Cs2AuAs (Cmcm) by N12-SX -> calculated smallest direct gap 1.508 eV
orthorhombic TaCuAl (#74) by EAM (force field) (remark: doubtful: it relaxed to a cell whose proportions differ from the given one's by over 8%; without LO-TO splitting) -> highest zone-center phonon frequency 445 cm-1